- α-cristobalite SiO₂(101) surface with 4.9 single silanol groups/nm², reaction In-O-H* + SiCl4 → In-O-SiCl3* + HCl (next cycle's ligand exchange; following O-H* + InMe3 → O-InMe2* + CH4 and then O-InMe2* + H2O → O-InMe(OH)* + CH4 and then O-InMe(OH)* + H2O → O-In(OH)2* + CH4; the grafted In is bonded to one O and one OH of the surface), 1.63 nm² surface cell: HSE06-D3(BJ)//r2SCAN+rVV10 with a ωB97M-V cluster correction (remark: r2SCAN+rVV10 missed its lab check on barriers; a lower path may exist; other bonds change too; the starting surface has a lower form) activation barrier (from an intermediate) 1.39 eV, transition-state energy (relative to the separated reactants) -0.17 eV, reverse barrier (from an intermediate) 1.36 eV
- Si(100)-2×1 with the dangling bond of every dimer atom saturated by one Cl, etch step Cl2(g) → Cl (on the site's neighbour Si) + Cl (on the site's own Si), with the surface's Si-Si parted (the first reaction of Cl2 near the Si-Si back bond of (*O)(*Si)(*SiCl)SiCl; O inserted in one of its back bonds), 1.18 nm² supercell: r2SCAN+rVV10 (remark: this method missed its lab check on barriers; another bond may react more easily) activation barrier (from the adsorbed state) 0.58 eV, transition-state energy (relative to the separated reactants) 0.37 eV, reverse barrier 2.74 eV, overall barrier (largest rise from any state to a later one) 0.58 eV
- H-terminated Ge(111) (one H per surface Ge atom), etch step (*Ge)2Ge(OH)2 + H2O(g) + NH3(g) → (*Ge)Ge(OH)3 + *GeH + NH3(g) (H2O breaking the Ge-Ge back bond, with NH3 as the proton's relay; once the site has reacted with 1 H2O), 1.25 nm² supercell: HSE06-D3(BJ)//r2SCAN+rVV10 (remark: r2SCAN+rVV10 missed its lab check on barriers; a higher saddle may lie on the way; the saddle covers only a later part of the step) activation barrier (from the adsorbed state) 2.11 eV, transition-state energy (relative to the separated reactants) 1.16 eV